DFT results

HSE06 with spin-orbit coupling where it matters, at 300 K run on GaGeSe [P3m1] finished: electron density-of-states effective mass (HSE06) = 0.12 m_0
HSE06 with spin-orbit coupling where it matters, at 300 K run on BeGaAsTe [R3m] finished: electron density-of-states effective mass (HSE06) = 0.12 m_0
HSE06 with spin-orbit coupling where it matters, at 300 K run on HfSeS [P3m1] finished: electron density-of-states effective mass (HSE06) = 2.15 m_0
HSE06 with spin-orbit coupling where it matters, at 300 K run on Ca3HfSn2N6 [P-3m1] finished: electron density-of-states effective mass (HSE06) = 1.94 m_0